Calculated properties

Q: What does rev-vdW-DF2 give for the reaction of adsorbed SiN(CH₃)₂ with adsorbed H to form adsorbed HN(CH₃)₂ and adsorbed Si on Si-terminated IrSi(011) (indexed with b < a < c) (remark: not checked against measurements)?
A: The reaction energy (each species adsorbed separately) is -0.10 eV.